DFT results

Crystal	Symmetry	Case	Theory	Remark	Result
a 2-atom Ta cluster on bare TiN(100)	-	lowest flat-lying form	r²SCAN+rVV10	the program warned about an electronic state	shortest Ta-Ta distance within the cluster 2.41 Å; shortest distance to a surface N atom 1.98 Å; net Bader charge on the cluster 0.24 e; net Hirshfeld spin moment on the cluster 0.4 μB; adhesion energy against the free cluster frozen in this shape (positive if bound) 7.15 eV
Hf_Ta in a-Ru50Ta50	-	mean over sites	DFT (r2SCAN)	this method missed its lab check; a learned potential made the glass; only 2 sites gave a value; sites were chosen for an easy hop of the host's atom	activation energy of the vacancy hop relative to Ta's own (barrier difference less binding) -0.47 eV
a-InGaZnO4 (cooling rate 3 K/ps)	-	Zn atom (bonded to 4 O; to 5 O without the defect; 2.12 Å from the defect) at an O vacancy (charge +2; the missing O was bonded to 2 In, 1 Ga and 1 Zn; nearest metals In at 2.0 Å, Zn at 2.1 Å, Ga at 2.3 Å, In at 2.8 Å and In at 2.8 Å)	LAK on r²SCAN geometries	such values missed their lab check; a learned potential made the glass; includes a lasting rearrangement of the glass; the sign means little, as η is near 1	quadrupole coupling C_Q of ⁶⁷Zn -24.9 MHz
the gas-phase reaction SiH3OCH(CH2N(CH3)2)(CH3) → SiH3OC(CH2)(CH3) + HN(CH3)2	-	-	ωB97M-V//PBE0-D3(BJ) in PySCF	not checked against measurements	reaction enthalpy at 298 K 70.8 kJ/mol
Ni/Si-terminated NiSi(111) with one Si atom 2.5 Å below the surface replaced by O	-	axes b < a < c, O relaxes off the site	rev-vdW-DF2	a whole plane shifted sideways, so it may depend on the slab's size; metastable, as the impurity lies over 1 eV lower away from the site	height of O above the clean surface's top atoms -2.14 Å; displacement of O from the lattice site 1.14 Å; distance from O to the nearest Si 1.82 Å; distance from O to the nearest Ni 1.99 Å; Bader charge of O -1.46 e; largest displacement of a host atom 0.56 Å
melt-quenched Ta2N interlayer about 10 Å thick between bcc Mo(110) electrodes	-	the lowest in energy of 3 small samples, listed from the bottom up, close-packed rows parallel	LAK + Landauer transport	the same calculation in r2SCAN missed its lab check on sharp joins of pure metals; a learned potential made the glass; the film has reacted with the leads	specific resistance 3.51 fΩ m²; mean electron reflection probability 79.7 %; Landauer conductance per area 0.2268 ×10¹⁵ S/m²
bare Si(100), with buckled dimers (p(2×2))	-	Cl atom (bonded to Si, and to Si of the surface) of intact adsorbed Si2Cl6, coverage 0.85 per nm²	PBEsol ΔSCF on r²SCAN+rVV10 geometries	its lab check passed, but had no case like this; at best metastable, as a reacted form is lower	core-level Cl 2p3/2 binding energy (from the vacuum level of the adsorbate-free surface, calibrated to one measured line) 204.92 eV
phosphosilicate glass with one P to eight Si (modelled as Si32P4O74)	-	one Ne atom	transition-state theory on PBE0-D3(BJ) on r²SCAN+rVV10 geometries	not checked against measurements; the glass is a bond-switching model; uncertain by an order of magnitude or more; a real film may be far more permeable; in some cells the top is approximate, as no saddle converged	log10 of the permeability in mol/(m s Pa) (dilute gas, 25 °C, median over 5 cells) -20.9; log10 of the permeability in mol/(m s Pa) (dilute gas, 200 °C, median over 5 cells) -18.3; log10 of the permeability in mol/(m s Pa) (dilute gas, 400 °C, median over 5 cells) -16.9; log10 of the permeability in mol/(m s Pa) (dilute gas, 900 °C, median over 5 cells) -15.5
Si2N2O	Cmc21	B on Si's site next to interstitial H, charge 0, C1 symmetry, local vibrational mode: the highest of 2, mainly a stretch of O-H	DFT (r2SCAN)	-	harmonic wavenumber 3796 cm-1; harmonic wavenumber (D in place of the defect's H) 2764 cm-1; harmonic wavenumber (¹⁸O in place of ¹⁶O at an O 0.96 Å from the defect's H) 3784 cm-1
ferroelectric t-PbTiO3(001) (P4mm) between (001)-oriented silver plates with no voltage across them	-	17 cation planes thick, ending in TiO2, fcc Ag strained to fit the film, abrupt single-domain model	spin-polarized r²SCAN+rVV10 on geometries relaxed without spin	the same calculation in HSE06 missed its lab check; the electrode is strained by up to 5.0%; carriers spilled into the film in r2SCAN+rVV10, so barriers and fields reflect a pinned band edge, not the interface	electron barrier (interface that the polarization points away from) 0.68 eV; electron barrier (interface that the polarization points toward) -0.48 eV; hole barrier (interface that the polarization points away from) 1.26 eV; hole barrier (interface that the polarization points toward) 2.42 eV
gaseous Si(OH)3(OC(O)(CH3))	-	-	ωB97X-D3(BJ)	-	dipole moment 2.76 D
SiCl3 adsorbed on Si-terminated ZrSi2(021) (axes c < a < b)	-	-	r²SCAN+rVV10//rev-vdW-DF2	the same calculation in rev-vdW-DF2 missed its lab check	formation energy (against HCl(g), SiH4(g) and H2(g)) -3.70 eV
amorphous Al2O3 with 7.2×10¹⁴ OH/cm²	-	reaction O-H* + Mo(PhEt)2 → O-Mo(PhEt)(PhEt·H)* (Mo(PhEt)2 = bis(ethylbenzene)molybdenum) at a full inhibitor layer of bis(dimethylamino)dimethylsilane (bound by SiMe2(NMe2)2 + H* → SiC4H12N* + C2H7N; 1.8 per nm²), 1.11 nm² cell, gas at 10 Pa	transition-state theory on rev-vdW-DF2//r²SCAN+rVV10	not checked against measurements; a spectator ligand has slipped on or left its metal; an unconfirmed saddle; crowded by its periodic images; one patch of a glass that a learned potential made; the slab has a lower form; with estimated vibrations	log10 of the rate constant of the reaction from the adsorbed state in s⁻¹ (250 °C) -18.1
Ru_2 cluster on 1L-MoS2	-	unreacted with the surface	rev-vdW-DF2	the same calculation in r2SCAN+rVV10 missed its lab check; a much lower form may have been missed; rests on an intact structure that is metastable against reacting with the surface	energy of the heaped or upright form less the flat-lying form 2.05 eV
an O vacancy holding two H in amorphous In-Ga-Zn oxide (In:Ga:Zn = 2:3:1)	-	-	hybrid DFT (HSE06)	a learned potential made the glass; not checked against measurements; in r2SCAN it would probably ionise first at some sites	standard deviation over sites of the lowest single-hop barrier (charge 0, H moves among the metals) 0.51 eV
hydroxylated monoclinic HfO2(-111) surface (2.3 terminal OH/nm², 2.3 bridging OH/nm²)	-	O atom (bonded to O and 2 Hf of the surface) of adsorbed atomic O, coverage 0.76 per nm²	PBEsol ΔSCF on r²SCAN+rVV10 geometries	its lab check passed, but had no case like this; less sure, as electrons probably drifted into a level that the hole pulls down	core-level O 1s binding energy (from the vacuum level of the adsorbate-free surface, calibrated to one measured line) 537.49 eV; core-level O 1s binding-energy shift (relative to the substrate's own line) 2.15 eV
InAs(110) clean surface	-	reaction SiMe3(NMe2) → SiMe3* + NMe2* (dissociative adsorption), 1.57 nm² cell	r²SCAN+rVV10	-	length of the new Si-As bond in the product 2.37 Å; length of the new N-In bond in the product 2.08 Å
splitting of surface-bound CH3C(CH)(CH2)NH2 into surface-bound CH3C(C)(CH2)NH2 and one hydrogen adatom on the (001) face of beta-Mo2N terminated by molybdenum and nitrogen	-	-	harmonic transition-state theory on RPBE//rev-vdW-DF2	-	log10 of the forward rate constant in s⁻¹ (200 °C) 10.6; log10 of the forward rate constant in s⁻¹ (300 °C) 11.1; log10 of the forward rate constant in s⁻¹ (400 °C) 11.4; log10 of the backward rate constant in s⁻¹ (300 °C, per site at unit coverages) 7.9
an isolated pair of neutral Te and Os atoms	-	lowest electronic state found, the interaction energy over the bare nuclei's repulsion	scalar-relativistic r²SCAN	not checked against measurements; lacks spin-orbit coupling, which matters here	screening function (2 Å apart) -1.66e-05; screening function (2.2 Å apart) -0.000111
hexagonal SiC	P63mc	Zr on Si's site at the triple Shockley stacking fault (5,3) on (0001), 4H polytype, Zhdanov numbers counted towards the Si face, charge 0	PBEsol on rescaled r²SCAN geometries (VASP)	not checked against measurements	segregation energy (on the site nearest the fault plane, negative if bound, from the bulk's cubic site) 0.166 eV; segregation energy (on the lowest site near the fault, negative if bound, from the bulk's cubic site) 0.013 eV
isolated neutral N–Lu atom pair	-	lowest electronic state found, head-on collision, by centre-of-mass energy	scalar-relativistic r²SCAN	not checked against measurements	distance of closest approach (at 1 eV) 1.400 Å; distance of closest approach (at 3 eV) 1.344 Å; distance of closest approach (at 10 eV) 1.218 Å; distance of closest approach (at 30 eV) 1.050 Å; distance of closest approach (at 100 eV) 0.844 Å; distance of closest approach (at 300 eV) 0.653 Å
rutile TiO2 with 1 Zn for Ti and 1 W for Ti in 8 formula units	-	lowest arrangement found, stress-free, space group Cm	r²SCAN+rVV10	not checked against measurements; functionals give different space groups	share of O in the valence band edge 0.98; share of Ti in the conduction band edge 0.75; share of W in the conduction band edge 0.17; share of O in the conduction band edge 0.07
α-quartz SiO2	P3221	B on Si's site next to Sn on Si's site, charge 0, spin 1/2, about C1 symmetry, nucleus: Si with 4 O at 1.60 to 1.65 Å, 3.11 Å from the atom with the most spin	DD-PBE0 on HSE06 geometries	the isotropic part lacks core polarization	isotropic ²⁹Si hyperfine coupling a 17.8 MHz; axial ²⁹Si hyperfine coupling b (A∥ = a + 2b) -0.44 MHz
monoclinic Hf2CoP	P21/m	r2SCAN structure, axes b < a < c	DFT (PBEsol)	-	product ρλ of resistivity and mean free path (constant mean free path, from the conductivity's mean over directions) 14.7 ×10⁻¹⁶ Ω m²
aqueous WO2(OH)-OWO2OH + F⁻ reaction (W–O cleavage, WO3 cluster model)	-	3 further explicit waters, etchant at 1 mol/L, a path on which the metal first binds the new group	ωB97M-V/SMD//B3LYP-D4	this method missed its lab check; the metal has fewer neighbors than in many solids, so may react far more easily than its film; the metal may hold too few waters; ωB97M-V's barriers on metals are below measured ones; forms with a further bridge, which can be much lower, were left out	gas-phase electronic part of the Gibbs energy barrier at 25 °C 49.1 kJ/mol; continuum solvation part of the Gibbs energy barrier at 25 °C -5.8 kJ/mol; zero-point part of the Gibbs energy barrier at 25 °C -4.4 kJ/mol; thermal enthalpy part of the Gibbs energy barrier at 25 °C -1.3 kJ/mol; entropic (-TΔS) part of the Gibbs energy barrier at 25 °C 1.3 kJ/mol
W(110) with 3.5 Cl per nm² on its terrace	-	etch step *WCl + *Cl → WCl2(g) (the W is an adatom, and takes Cl from the terrace), 1.13 nm² cell	RPBE//r²SCAN+rVV10	not checked against measurements	reaction energy (to the adsorbed products, before desorption) 0.05 eV
tetragonal Au3Cd5	I4/mcm	r2SCAN structure	r²SCAN+SOC	-	product ρλ of resistivity and mean free path (constant mean free path, along a) 24.7 ×10⁻¹⁶ Ω m²; product ρλ of resistivity and mean free path (constant mean free path, along c) 21.5 ×10⁻¹⁶ Ω m²; product ρλ of resistivity and mean free path (constant mean free path, from the conductivity's mean over directions) 23.5 ×10⁻¹⁶ Ω m²
non-crystalline AlOF	-	reaction Al(PMe3)* + 3 F* → Al vacancy + AlF3(PMe3)(g) at a top Al atom (originally bonded to 4 F and 2 O), in a rebuilt form of the surface, 1.39 nm² cell	rev-vdW-DF2//r²SCAN+rVV10	not checked against measurements; a state may be metastable; one site of one small amorphous model	desorption energy of the etch product 4.00 eV
bare monoclinic WO3(001)	-	ordered monolayer of the phosphonic acid C12H27O3P (R-PO(OH)2 → RPO3H* + H*, R = dodecyl, H* on a surface anion)	BEEF-vdW on rev-vdW-DF2 geometries	not checked against measurements; a small difference, which magnifies errors; at one density or more, protons moved, so the layer isn't quite the equation's product	reaction energy per added molecule (on going from 1.84 to 3.69 per nm², negative if favourable) -1.9 eV
wurtzite GaN	P63mc	interstitial Ga, net spin 1 μB at charge +2 and 0 μB at charge +1	DFT (r2SCAN)	such values missed their lab check	relaxation energy (charge +2, from the geometry of charge +1) 0.91 eV; relaxation energy (charge +1, from the geometry of charge +2) 0.75 eV
reaction CuI* + H* → Cu* + HI* on Al-terminated θ-CuAl2(001)	-	-	harmonic transition-state theory on RPBE//rev-vdW-DF2	the surface itself rearranges; a lower path, on which other bonds change too, may exist; only an estimate, as no saddle converged	log10 of the backward rate constant in s⁻¹ (300 °C, per site at unit coverages) 12.5
antimony-doped R3m InGaZnO4 with a dopant concentration of 3.1×10²¹ cm⁻³ (25% of the indium sites)	-	crystal with Ga and Zn in separate layers, periodic array of neutral dopants, at the undoped r2SCAN lattice, no spin-orbit coupling	DFT (r2SCAN)	not checked against measurements	calculated mean energy of the impurity band in the gap (above the valence band edge) 1.57 eV; calculated bottom of the impurity band in the gap (above the valence band edge) 0.64 eV; calculated top of the impurity band in the gap (above the valence band edge) 1.85 eV; filling of the impurity band in the gap 100 %; share on Sb of the impurity band in the gap 31 %; share on Sb's neighbors of the impurity band in the gap 56 %